First-principles data

| crystal | case | method | r$_{min}$(Sc–S), charge state q = +2 [Å] | Δr(Sc) from the lattice site, q = +2 [Å] | r$_{min}$(Sc–S), charge state q = 0 [Å] | Δr(Sc) from the lattice site, q = 0 [Å] | r$_{min}$(Sc–S), charge state q = -2 [Å] | Δr(Sc) from the lattice site, q = -2 [Å] |
|---|---|---|---|---|---|---|---|---|
| stibnite Sb$_{2}$S$_{3}$ | scandium replacing antimony (Sc$_\text{Sb}$), substitutional on Wyckoff letter c (multiplicity 4), sulfur coordination number 5, mean neighbour distance 2.70 Å | HSE06 hybrid DFT | 2.52 | 0.69 | 2.41 | 0.23 | 2.48 | 0.10 |